First-principles data

1. O2 interstitial in amorphous In-Ga oxide with a cation ratio of In:Ga = 1:5, adjacent to a void, where the charge 0 state is a triplet O2 molecule with no metal bound to either O: HSE06 (relaxed in HSE06) (remark: a learned potential made the glass; not checked against measurements, and a related check on crystals missed; one site in one model) (0/-2) level's depth below the conduction band minimum 0.75 eV, (0/-1) level's depth below the conduction band minimum 0.90 eV, (-1/-2) level's depth below the conduction band minimum 0.61 eV
2. low-density amorphous InGaZnO4 (mass density 5.53 g/cm³) containing an H_i defect, average of all samples: DFT-r2SCAN (remark: a learned potential made the glass; not checked against measurements; the RPA puts such levels lower in energy) thermodynamic transition level (+1/-1) below EC (most favorable site per charge state, only hydride configurations at q = -1) -0.89 eV
3. interstitial O in amorphous In-Ga-Zn oxide (In:Ga:Zn = 3:1:1), at a site where it rests at charge 0 as a peroxide ion, with O bonded to In at 2.11 Å, In at 2.11 Å, and O bonded to Zn at 2.06 Å, In at 2.15 Å: DFT-r2SCAN (remark: a learned potential made the glass; not checked against measurements, and a related check on crystals missed; the RPA puts such levels lower in energy; one site in one model) (0/-2) level's depth below the conduction band minimum 0.71 eV
4. F_O in amorphous In-Ga-Zn-O (In:Ga:Zn = 2:1:1), O site, original bond lengths 1.98 Å (Zn) and 2.07, 2.15, 2.28 Å (In): DFT-r2SCAN (remark: a learned potential made the glass; not checked against measurements; one site in one model; in a larger cell the conduction band may take its electrons) (+1/-1) level's depth below the conduction band minimum -0.68 eV
5. H at an interstitial site in amorphous In-Zn oxide (In:Zn = 5:1 at. ratio), structure 2, 174 atoms per cell: DFT-r2SCAN (remark: a learned potential made the glass; not checked against measurements; the RPA puts such levels lower in energy; the trap may ionise in a larger cell) defect level +1/-1 below EC (positive = below the CBM), with each charge state at its minimum-energy site -1.19 eV
6. O interstitial in amorphous In-Ga-Zn-O (In:Ga:Zn = 1:3:2), peroxide site, bond lengths at q = 0: O(1)–Ga 1.92 Å, O(1)–Zn 2.12 Å, O(2)–Ga 1.89 Å, O(2)–Zn 2.00 Å: HSE06 (relaxed in HSE06) (remark: a learned potential made the glass; not checked against measurements, and a related check on crystals missed; one site in one model) (0/-1) level's depth below the conduction band minimum 0.73 eV, (-1/-2) level's depth below the conduction band minimum 1.50 eV, (0/-2) level relative to the valence band maximum 1.74 eV, (0/-1) level relative to the valence band maximum 2.12 eV, (-1/-2) level relative to the valence band maximum 1.36 eV
7. an O vacancy in amorphous Ga2O3, 180-atom sample no. 5: HISS (remark: a learned potential made the glass; not checked against measurements; corrected for the glass's own relaxation) defect level +2/0 below EC (positive = below the CBM), with each charge state at its minimum-energy site 0.51 eV
8. Cl_O in amorphous In-Ga-Zn-O (In:Ga:Zn = 1:3:6), first shell of the O site before the defect is introduced: Ga at 1.83 Å, Zn at 2.04 Å, In at 2.13 Å: HSE06 (relaxed in HSE06) (remark: a learned potential made the glass; not checked against measurements; one site in one model) (+1/-1) level's depth below the conduction band minimum -0.47 eV
9. F_O in amorphous In-Ga-Zn-O (In:Ga:Zn = 1:1:4), oxygen site, original nearest neighbors: Ga 1.82 Å, Zn 1.89 Å, Zn 1.92 Å: DFT-r2SCAN (remark: a learned potential made the glass; not checked against measurements; one site in one model; in a larger cell the conduction band may take its electrons) (+1/-1) level's depth below the conduction band minimum -1.32 eV
10. interstitial O2 molecule in a-InGaZnO of composition In:Ga:Zn = 1:4:1, at the edge of a void, where it stays an S = 1 O2 molecule at net charge 0, one O with no metal neighbor and the other attached to In at 2.62 Å: HISS (remark: a learned potential made the glass; not checked against measurements, and a related check on crystals missed; one site in one model) (-1/-2) level's depth below the conduction band minimum 1.19 eV
11. N_O in amorphous In-Zn oxide (In:Zn = 1:3), mean of the values at the individual sites: HISS (remark: a learned potential made the glass; not checked against measurements, and a related check on crystals missed) (+1/-1) level's depth below the conduction band minimum 1.05 eV, (+1/-1) level relative to the valence band maximum 1.90 eV
12. O2 interstitial in amorphous In-Zn oxide with a cation ratio of In:Zn = 2:1, adjacent to a void, where the charge 0 state is a triplet O2 molecule with no metal bound to either O: DFT-HSE06 (remark: a learned potential made the glass; not checked against measurements, and a related check on crystals missed; one site in one model) (0/-2) level's depth below the conduction band minimum 0.50 eV, (0/-1) level's depth below the conduction band minimum 0.80 eV, (-1/-2) level's depth below the conduction band minimum 0.20 eV
13. O at an interstitial site in amorphous In-Zn oxide (In:Zn = 1:1 at. ratio), at a site where it rests at charge 0 as a peroxide ion, with O bonded to Zn at 1.94 Å, In at 2.22 Å, Zn at 2.38 Å, and O bonded to Zn at 1.95 Å, In at 2.28 Å, Zn at 2.47 Å: DD-PBE0 (remark: a learned potential made the glass; not checked against measurements, and a related check on crystals missed; one site in one model) (0/-2) level's depth below the conduction band minimum 0.80 eV, (0/-2) level relative to the valence band maximum 1.86 eV
14. F on O's site in amorphous In-Ga-Zn oxide (In:Ga:Zn = 10:1:1), at an O site originally bonded to In at 2.15 Å, In at 2.15 Å, In at 2.21 Å, In at 2.21 Å: HSE06 (relaxed in HSE06) (remark: a learned potential made the glass; not checked against measurements; one site in one model) (+1/-1) level's depth below the conduction band minimum -1.87 eV
15. N_O in amorphous In-Ga-Zn-O (In:Ga:Zn = 4:1:1), mean of the values at the individual sites: HSE06 (relaxed in HSE06) (remark: a learned potential made the glass; not checked against measurements, and a related check on crystals missed) (0/-1) level's depth below the conduction band minimum 0.45 eV, (0/-1) level relative to the valence band maximum 1.84 eV
16. O-vacancy defect in a-In-Ga-Zn-O of metal composition In:Ga:Zn = 3:1:2 (atomic), O site surrounded by 2 × In, 1 × Ga and 1 × Zn, average of 3 such sites: DFT-HSE06 (remark: a learned potential made the glass; not checked against measurements; the RPA puts such levels lower in energy; leaves out sites that trap nothing; some of its traps are shallow in r2SCAN, and may ionise in a larger cell) (+2/0) level's depth below the conduction band minimum -0.40 eV, +2/0 thermodynamic charge-state transition level below the conduction band minimum, one site for both charges -0.14 eV